[DFT-PBEsol] WMoCuAl5 in P4/mmm: formation enthalpy = -0.20 eV atom⁻¹
[PBE+D3(BJ)] Cr1 O6 Te1 in Pm: formation enthalpy = -1.06 eV atom⁻¹
[rev-vdW-DF2] CoBr3 in P63/mcm: formation enthalpy = -0.62 eV atom⁻¹
[DFT-PBE] Hf3 N6 Ti1 Zr2 in C2/m (remark: doubtful: it includes the strain energy of another functional's geometry): formation enthalpy = -1.82 eV atom⁻¹
[DFT-PBE] O8 Pb1 Sn2 Zr1 in Cmm2 (remark: doubtful: it includes the strain energy of another functional's geometry): formation enthalpy = -1.74 eV atom⁻¹
[PET-OMAD-S (machine-learned potential)] ordered Sn0.5Ge0.5Se in P2_1/m (remark: doubtful: it includes the strain energy of another functional's geometry): formation enthalpy = -0.32 eV atom⁻¹
[DFT (LDA)] L10 NiCu in P4/mmm (remark: doubtful: it includes the strain energy of another functional's geometry): formation enthalpy = 0.07 eV atom⁻¹
[DFT-PBE] Al1 Ge1 Na1 in P4/nmm: formation enthalpy = -0.19 eV atom⁻¹